crystal  space group  method  volume [Å³ per atom]
Mo3Ta  P4/nmm, #129  EAM (force field)  16.1